| compound | system | functional | remark | result |
|---|---|---|---|---|
| a-Ga-Zn-O (cation ratio Ga:Zn = 1:1) | O atom (neighbours Ga at 1.85 Å (which has 4 O), Zn at 2.03 Å (4 O), Zn at 2.04 Å (4 O), Zn at 2.07 Å (5 O)), defect-free, quenched sample 8, 1 eV broadening, energy scale calibrated to ZnO's measured peak | r2SCAN with a full core hole | not checked against measurements; a learned potential made the glass | X-ray absorption cross-section σ at O K-edge peak 1 of 2 1.26 Mb; O K-edge absorption cross section at the 2nd of 2 peaks 0.53 Mb |
| non-crystalline In–Ga–Zn oxide with [In]:[Ga]:[Zn] = 4:1:1 | In atom (bonded to 6 O at 2.08 to 2.62 Å), defect-free, quenched sample 7 | DFT-r2SCAN | such values missed their lab check, which had only other elements; a learned potential made the glass | quadrupole coupling constant C_Q of ¹¹⁵In -253 MHz; electric-field-gradient (EFG) asymmetry η 0.48 |
| gaseous WO2Me2 | name: dimethyldioxotungsten | binary-encounter-Bethe (BEB) theory on G0W0 levels//ωB97X-D3(BJ) | not checked against measurements | total electron ionization cross section at 12 eV 0.141 Å²; total electron ionization cross section at 15 eV 1.35 Å²; total electron ionization cross section at 20 eV 4.58 Å²; total electron ionization cross section at 30 eV 9.07 Å²; total electron ionization cross section at 50 eV 12.9 Å²; total electron ionization cross section at 70 eV 13.9 Å² |
| amorphous In-Ga oxide (In:Ga = 2:1) | O atom (bonded to 3 In; 3.76 Å from the defect) at interstitial H (charge +1; as a hydroxyl; nearest metals In at 2.3 Å, Ga at 2.4 Å, Ga at 2.7 Å, In at 3.0 Å and In at 3.2 Å) | LAK on r2SCAN geometries | such values missed their lab check; a learned potential made the glass | ¹⁷O quadrupole coupling C_Q (eQV_zz/h) 2.43 MHz |
| clean α-Al₂O₃(0001) | etch step HBr(g) → Br (on 1 Al) + H (on 1 O), with the surface's O-Al and O-Al formed (HBr splitting its H-Br bond, starting over Al and O), 1.37 nm² cell | HSE06-D3(BJ)//r2SCAN+rVV10 | not checked against measurements | energy of the product relative to the separated reactants -2.23 eV; ΔE_rxn for the same dissociation from isolated reactants to the lowest-energy product located (not necessarily the bonding shown in the equation) -2.31 eV |
| bare (111) surface of cubic bixbyite Y₂O₃ | C atom (in C5H7O2; bonded to H and 2 C) of reacted acetylacetone (enol) (split into C5H7O2 (on Y) and H (on O)), coverage 0.52 per nm² | r2SCAN ΔSCF on r2SCAN+rVV10 geometries | not checked against measurements; other products may be lower | C 1s core-electron binding energy shift (ΔCEBE) from the C whose bonded neighbours are H and 2 C in gas-phase H(acac) -0.76 eV; initial-state part of the C 1s shift (relative to C bonded to H and 2 C in gaseous Hacac) 0.47 eV; final-state (screening) part of the C 1s shift (relative to C bonded to H and 2 C in gaseous Hacac) -1.23 eV |
| Ge-H cleavage reaction between the HF₂⁻ anion and SiGe in aqueous media (cluster model: Ge(GeH₃)(SiH₃)₂-H) | 3 further explicit waters, etchant at 1 mol/L, direct path with no adduct | ωB97M-V/SMD//B3LYP-D4 | this method missed its lab check | free energy of the pre-reaction complex with respect to the isolated reactants at 25 °C 30.0 kJ mol⁻¹; ΔG‡ vs. separated reactants (Ge–F formation, Ge–H cleavage, H transfer, 25 °C) 137.0 kJ mol⁻¹; relative Gibbs energy of the post-reaction complex (25 °C, separated reactants as zero) 25.6 kJ mol⁻¹ |
| adsorbate-free Ta (110) facet | surface Ta atom (bonded to H and 10 Ta; level with the adsorbate-free surface's top heavy atom; one of 4 alike) beside the adsorbed product of the step SiH3* → SiH2* + H* (earlier: SiH4 dissociates at its bond to H), coverage 0.81 per nm² | r2SCAN ΔSCF on r2SCAN+rVV10 geometries | its lab check passed, but had no case like this; the product may have lower forms | Ta 4f7/2 core-level binding energy (CLBE, Fermi-level reference, aligned to one measured peak) 21.91 eV; binding energy offset of the tantalum 4f7/2 photoemission peak from the substrate's own peak 0.34 eV; initial-state contribution to the substrate-referenced tantalum 4f7/2 binding-energy shift 0.45 eV; Ta 4f7/2 XPS shift due to final-state effects, measured from the substrate's own peak -0.11 eV |